First-principles data

Q: What does SCAN+rVV10 give for Cr substituting for Pd in L12 PdCu3 (Pm-3m) (1 in 8)?
A: The DOS within ~0.4 eV of EF is 0.371 states/eV per atom, the spin polarization around the Fermi energy is 5.68 %, the cell spin magnetic moment is 4.634 Bohr magnetons and the largest local spin magnetic moment μ_spin is 3.723 Bohr magnetons.

Q: What does rMS-RPBEl give for a Ni dopant on a Pd site in tetragonal AgPd2Sc2 (P4/mbm) (1 in 12)?
A: The DOS within ~0.4 eV of EF is 0.649 states/eV per atom.